{"formula": "layered hexagonal Al0.75Sc0.25N kept flat, O substituting on 6.25% of the anion sites, with vacancies on 2.08% of the cation sites compensating", "case": "in-plane lattice fixed to that of wurtzite (0001) at +1% biaxial strain, one Al35Sc12N45O3 special quasirandom structure", "xc": "LDA", "remark": "not checked against measurements", "total energy relative to the wurtzite-structure film [meV per formula unit]": 175.9}